When a free-standing (111) film of 6 cation layers cut from polar orthorhombic (Pca21) ZrO2 (polar axis c, 1×2 cell, with 2 × (OH⁻ added on the positive face and H⁺ added on the negative face), doped with 2 Y for Zr and 1 O vacancy per 92 Å² cell, dopants in the outermost cation layer at the polarization's negative face) is calculated with PBEsol on r2SCAN+rVV10 geometries (remark: not checked against measurements; includes a lasting rearrangement of the host), the solution energy with chemical potentials set by bixbyite-type Y$_{2}$O$_{3}$ and m-ZrO$_{2}$ is -0.565 eV per Y.